Calculated properties

We ran RPBE//rev-vdW-DF2 on the MoO2I2 + Si → MoO2I + SiI reaction with all species adsorbed on Mo(110) and found that its activation barrier from the separately adsorbed reactants is 1.18 eV.
We ran r2SCAN+rVV10//rev-vdW-DF2 on the reaction cyclo[C(C(CH)(CH2))CH(O)CHC(C)CHCH]* + O* → cyclo[C(C(C)(CH2))CH(O)CHC(C)CHCH]* + OH* on Ru(0001) (remark: the same calculation in rev-vdW-DF2 missed its lab check) and found that its activation barrier from the separately adsorbed reactants is 1.62 eV.